Calculated properties

TASK on r²SCAN+rVV10 geometries run on short-circuited capacitor of tetragonal P4mm PbZr0.5Ti0.5O3(001) with TiN(001) electrodes, 16 cation planes thick, ending in (Zr,Ti)O2 below and PbO above, ordered alloy, rock-salt TiN strained to fit the film, abrupt single-domain model, at the top electrode (remark: the same calculation in r2SCAN+rVV10 missed its lab check; the electrode is strained by up to 5.5%; sensitive to spin; carriers spilled into the film in r2SCAN+rVV10, so barriers and fields reflect a pinned band edge, not the interface; electrons in the film probably pin an interface's barrier; includes any change in the interface's bonding) finished: Φn(P away from electrode) − Φn(P toward electrode) = -0.45 eV